Q: What does r²SCAN+rVV10 give for RhCo3 [P-6m2] (+1% strain applied along the [0001] axis)?
A: The density of states within about 0.2 eV of the Fermi level is 0.785 states/eV per atom, the mean Fermi velocity is 3.882 10⁵ m/s, the spin polarisation near the Fermi level is -60.99 % and the largest spin moment on one atom is 1.931 μB.

Task: estimate the r2SCAN meta-GGA result for TiTaO4 [P2/c].
Answer: density of states within about 0.4 eV of the Fermi level 0.278 states/eV per atom, spin polarisation near the Fermi level 93.93 % and largest spin moment on one atom 0.710 μB

Q: What does DFT (PBEsol) give for Zr8V [I4/mmm] (remark: not the ground state; doubtful; without LO-TO splitting)?
A: The top optical phonon is 182 cm-1.

Q: What does LDA+U give for Cs2ThI6 [Fm-3m] (remark: doubtful)?
A: The hole mass (harmonic mean over directions) is 0.930 m_e.